According to LDA, WNbTe4 in P2_1/m has a calculated E_gap of 0.00 eV.